DFT results

compound  space group  functional  remark  result
Ta<sub>5</sub>As<sub>4</sub>  I4/m, No. 87  r²SCAN  -  largest phonon frequency in the Brillouin zone 258 1/cm; mean vibrational frequency 165 1/cm; Debye temp. (from avg. phonon frequency) 316 K; maximum phonon gap 0 1/cm; E<sub>ZPE</sub> 30.7 meV per atom; constant-volume specific heat capacity at 298 K 0.176 J g⁻¹ K⁻¹
Ga<sub>3</sub>VO<sub>7</sub>  R3m, No. 160  r²SCAN  -  largest phonon frequency in the Brillouin zone 1042 1/cm; highest zone-center longitudinal optical phonon frequency 1042 1/cm; mean vibrational frequency 398 1/cm; Debye temp. (from avg. phonon frequency) 763 K; maximum phonon gap 117 1/cm; E<sub>ZPE</sub> 74.0 meV per atom
Au<sub>2</sub>Ga<sub>2</sub>Se<sub>3</sub>S  C2, No. 5  r²SCAN  -  largest phonon frequency in the Brillouin zone 344 1/cm; highest zone-center longitudinal optical phonon frequency 344 1/cm; mean vibrational frequency 149 1/cm; Debye temp. (from avg. phonon frequency) 286 K; maximum phonon gap 43 1/cm; E<sub>ZPE</sub> 27.8 meV per atom
Tl2SeO4  Pnma  r²SCAN  -  largest phonon frequency in the Brillouin zone 883 1/cm; highest zone-center longitudinal optical phonon frequency 883 1/cm; mean vibrational frequency 278 1/cm; Debye temp. (from avg. phonon frequency) 533 K; maximum phonon gap 386 1/cm; E<sub>ZPE</sub> 51.6 meV per atom
InAlRuO<sub>6</sub>  P-31c, No. 163  r²SCAN  may be too low, without LO-TO splitting  largest phonon frequency in the Brillouin zone 740 1/cm
melilite-type Ba<sub>2</sub>MgGe<sub>2</sub>O<sub>7</sub>  -  r²SCAN  -  largest phonon frequency in the Brillouin zone 853 1/cm; highest zone-center longitudinal optical phonon frequency 853 1/cm; mean vibrational frequency 346 1/cm; Debye temp. (from avg. phonon frequency) 664 K; maximum phonon gap 155 1/cm; E<sub>ZPE</sub> 64.4 meV per atom
KAlH4P4O14  P-1  r2SCAN+rVV10  -  largest phonon frequency in the Brillouin zone 3037 1/cm; highest zone-center longitudinal optical phonon frequency 3037 1/cm; mean vibrational frequency 704 1/cm; Debye temp. (from avg. phonon frequency) 1350 K; maximum phonon gap 1354 1/cm; E<sub>ZPE</sub> 130.9 meV per atom
BaSc<sub>3</sub>(BO<sub>3</sub>)<sub>4</sub>  R32, No. 155  r²SCAN  may be too low, without LO-TO splitting  largest phonon frequency in the Brillouin zone 1298 1/cm
Mn2ScInO6  R3  r2SCAN+U  -  largest phonon frequency in the Brillouin zone 619 1/cm; highest zone-center longitudinal optical phonon frequency 609 1/cm; mean vibrational frequency 349 1/cm; Debye temp. (from avg. phonon frequency) 670 K; maximum phonon gap 7 1/cm; E<sub>ZPE</sub> 64.9 meV per atom
Cs3Fe2S4  Pnma  r2SCAN+rVV10  -  largest phonon frequency in the Brillouin zone 365 1/cm; highest zone-center longitudinal optical phonon frequency 365 1/cm; mean vibrational frequency 159 1/cm; Debye temp. (from avg. phonon frequency) 305 K; maximum phonon gap 45 1/cm; E<sub>ZPE</sub> 29.6 meV per atom
DyWB<sub>4</sub>  Pbam, No. 55  r²SCAN  -  largest phonon frequency in the Brillouin zone 889 1/cm; mean vibrational frequency 465 1/cm; Debye temp. (from avg. phonon frequency) 893 K; maximum phonon gap 101 1/cm; E<sub>ZPE</sub> 86.5 meV per atom; constant-volume specific heat capacity at 298 K 0.252 J g⁻¹ K⁻¹
ZrRhSn  P-62c  r²SCAN  -  largest phonon frequency in the Brillouin zone 247 1/cm; mean vibrational frequency 144 1/cm; Debye temp. (from avg. phonon frequency) 277 K; maximum phonon gap 0 1/cm; E<sub>ZPE</sub> 26.9 meV per atom; constant-volume specific heat capacity at 298 K 0.229 J g⁻¹ K⁻¹